additional N atom in a-Ta$_2$N, mean over cells, at the highest saddle of the easiest endless path by r2SCAN (remark: a learned potential made the glass) -> distance from N to the nearest host atom 1.99 Å, coordination number of N 4
additional N atom in a-WSi$_2$, averaged over supercells, most stable site in each by r2SCAN (remark: a learned potential made the glass) -> distance from N to the nearest host atom 1.79 Å, coordination number of N 4